{"compound": "Li₂RbTlTeSe", "space_group": "#6", "system": "-1.5% biaxial strain in the (001) plane", "method": "PET-OMat-S (machine-learned potential)", "volume [Å³/atom]": 28}
{"compound": "Ta₄Hf₄TeSe₃", "space_group": "#107", "method": "rVV10", "volume [Å³/atom]": 22}
{"compound": "InAlPd₂Ta₂", "space_group": "#115", "method": "HSE", "computed smallest direct gap [eV]": 0.589, "shear modulus (Hill average) [GPa]": 72.93, "Young's modulus (Hill average) [GPa]": 190.4, "elastic constant C11 [GPa]": 269.3, "elastic constant C12 [GPa]": 94.75, "elastic constant C13 [GPa]": 124.9}
{"compound": "SnAlSb", "space_group": "#164", "method": "GGA-PBEsol", "formation energy [eV/atom]": 0.0}